DFT results

| crystal | symmetry | case | functional | remark | result |
|---|---|---|---|---|---|
| CoNi2CuSn4 | P3m1, No. 156 | +3.38% shear strain between [0001] and [11-20] | rVV10 | - | DOS near EF (about ±0.2 eV) 0.585 states/eV per atom |
| Nb4RuCo4Ni | P4/mmm, No. 123 | - | DFT-LDA | - | DOS near EF (about ±0.2 eV) 1.291 states/eV per atom; spin polarization around the Fermi energy -0.85 %; maximum spin magnetic moment on a single atom 0.602 Bohr magnetons |
| Mo2Co5Ru | Amm2 | - | HSE03 | - | DOS near EF (about ±0.2 eV) 0.515 states/eV per atom |
| Hf2Zr6ON | Fm-3m, No. 225 | - | TM | - | DOS near EF (about ±0.2 eV) 0.800 states/eV per atom |
| Al5N4As | R-3m, No. 166 | - | rVV10 | - | DOS near EF (about ±0.2 eV) 0.100 states/eV per atom |
| blue gold (AuIn2) | - | +1.5% biaxial strain in the (110) plane | HSE | - | DOS near EF (about ±0.2 eV) 0.310 states/eV per atom; average band velocity magnitude at EF 13.61 10⁵ m/s; ΔE vs. the undeformed cell 2.268 meV atom⁻¹; half-trace of the in-plane stress tensor (compression negative) 0.918 GPa |
| VRh | P4/mmm, No. 123 | at 12 GPa | SCAN | - | DOS near EF (about ±0.2 eV) 0.960 states/eV per atom; average band velocity magnitude at EF 4.795 10⁵ m/s |
| TaWNiAl | F-43m, No. 216 | - | r2SCAN+rVV10 | - | DOS near EF (about ±0.2 eV) 0.620 states/eV per atom; average band velocity magnitude at EF 2.039 10⁵ m/s |
| LaPdSi2 | Cmcm, No. 63 | +2.25% biaxial strain in the (001) plane | DFT-LDA | - | DOS near EF (about ±0.2 eV) 0.449 states/eV per atom |
| W6InSn | Pm-3, No. 200 | on the lattice of Nb6InSn | HSE | - | DOS near EF (about ±0.2 eV) 0.486 states/eV per atom |
| Mg3Sn5 | Pmmm | on the lattice of In3Sn5 | GGA-PBEsol | doubtful | DOS near EF (about ±0.2 eV) 0.436 states/eV per atom |
| Sn6BiAs | R3m, No. 160 | - | r2SCAN+rVV10 | - | DOS near EF (about ±0.2 eV) 0.407 states/eV per atom |
| Rb2AgF5 | P4/mmm, No. 123 | -0.5% uniaxial strain along [100] | DFT-LDA | - | DOS near EF (about ±0.2 eV) 0.555 states/eV per atom; ΔE vs. the undeformed cell -0.002 meV atom⁻¹; uniaxial stress (+ tensile, − compressive) -0.203 GPa |
| CrTi3C2N2 | P3m1, No. 156 | on the lattice of CrMo3C2N2 | r2SCAN+rVV10 | - | DOS near EF (about ±0.2 eV) 0.405 states/eV per atom |
| Co3CuNi4 | P4/mmm, No. 123 | - | OFR2 | - | DOS near EF (about ±0.2 eV) 0.828 states/eV per atom; spin polarization around the Fermi energy -61.75 %; maximum spin magnetic moment on a single atom 1.782 Bohr magnetons |
| LaAgAsF | P4/nmm, No. 129 | - | WC | - | DOS near EF (about ±0.2 eV) 0.027 states/eV per atom |
| AlB2 | P6/mmm | +2% uniaxial strain along [11-20] | v2-sregTM | - | DOS near EF (about ±0.2 eV) 0.122 states/eV per atom |
| HfSTe | R-3m, No. 166 | at 2 GPa | rev-vdW-DF2 | - | DOS near EF (about ±0.2 eV) 0.275 states/eV per atom |
| orthorhombic SrCuO2 | - | - | r2SCAN+rVV10 | - | DOS near EF (about ±0.2 eV) 0.367 states/eV per atom; spin polarization around the Fermi energy -64.57 %; maximum spin magnetic moment on a single atom 0.564 Bohr magnetons |
| Ag7Ge | Fm-3m, No. 225 | - | r²SCAN | - | DOS near EF (about ±0.2 eV) 0.260 states/eV per atom |
| Co2Pt3Cu2 | R3m, No. 160 | - | rMS-RPBEl | - | DOS near EF (about ±0.2 eV) 0.657 states/eV per atom; spin polarization around the Fermi energy -38.21 %; maximum spin magnetic moment on a single atom 1.972 Bohr magnetons |
| LaFeCuAl5 | Imm2, No. 44 | - | r²SCAN | - | DOS near EF (about ±0.2 eV) 0.473 states/eV per atom |
| TiSnS2Se2 | C2/m, No. 12 | - | r2SCAN-L | - | DOS near EF (about ±0.2 eV) 0.201 states/eV per atom |
| Zr2AuNiCu2In2 | P-4m2 | - | r²SCAN | - | DOS near EF (about ±0.2 eV) 0.222 states/eV per atom |